According to PBEsol, Mg2In3MnS8 in R-3m, no. 166 has an average DOS within approximately ±0.4 eV of the Fermi level of 0.171 states/eV per atom, an electron spin polarization in an energy window around E_F of 65.05 % and a max. atomic spin moment m_s of 3.647 Bohr magnetons.